Simulation summary

Calculations on an O atom (bonded to 1 In and 3 Zn; 3.42 Å from the defect) at an O vacancy (charge +2; the missing O was bonded to 2 In and 1 Zn; nearest metals In at 2.4 Å, In at 2.4 Å, Zn at 2.7 Å, Zn at 3.0 Å and Zn at 3.4 Å) in amorphous oxide of In and Zn in the atomic ratio 1:3 with LAK on r²SCAN geometries (remark: such values missed their lab check; a learned potential made the glass) yield a ¹⁷O quadrupole coupling constant (C_Q) of 2.41 MHz.